Computed values

Crystal	Symmetry	System	Functional	Result
tetragonal thiourea	P4̄2₁m, no. 113	-	HSE06+D3	mass density 1.267 g/cm³; mean distance to the closest neighbouring atom 1.139 Å; unit-cell parameter c 5.464 Å; mean first-shell distance ⟨R⟩ for the S site 1.701 Å
LaScWO6	P312	on the lattice of LaAlWO6	DFT-PBEsol	calculated electronic band gap 3.2 eV